DFT results

tetragonal Ga1 La5 Ru2 [I4/mcm, No. 140] by r2SCAN → Ga quadrupolar coupling constant CQ (absolute value) 12.7 MHz, maximum gallium nuclear quadrupole resonance (NQR) frequency 6.35 MHz
orthorhombic In1 Pd2 Sr2 [Fdd2, No. 43] by r2SCAN → Pd quadrupolar coupling constant CQ (absolute value) 146 MHz, maximum palladium nuclear quadrupole resonance (NQR) frequency 40.6 MHz, main component Vzz of the EFG tensor at In -7.54 ×10²¹ V/m², η of the EFG at In 0.17, In quadrupolar coupling constant CQ (absolute value) 141 MHz, maximum indium nuclear quadrupole resonance (NQR) frequency 23.4 MHz